First-principles data

formula	system	functional	remark	d_SAM (top uncoated-surface atom to top adsorbate atom, excl. H) [Å]
bare Cu(111)	ordered monolayer of the thiol C4H10S (R-SH → RS* + ½ H2, R = butyl), 4.55 molecules per nm², 1 per cell	rev-vdW-DF2	this kind of calculation missed its lab check; without the metal adatoms that real thiolates bind	5.9